DFT results

Calculations on RbS3Ta (space group #36) with HSE yield a theoretical band gap of 0.90 eV.
With r²SCAN+rVV10, we obtain for KBaBiCl$_{6}$ (space group Pc) a density of 3.44 g/cm³, an energy above competing phases of 85 meV/atom and a cohesive energy of 3.53 eV/atom.
With r²SCAN+U, we obtain for MgV$_{3}$O$_{6}$ (space group P1) a volume of 10.0 Å³/atom.
Measurements on FeAl (Pm-3m) find a density of 5.56 g/cm³. Calculations on FeAl (space group Pm$\bar{3}$m) with GGA-PBE yield a density of 5.79 g/cm³, an energy above competing phases of -25 meV/atom, a cohesive energy of 4.49 eV/atom and a states at Fermi level of 1.08 per eV per atom.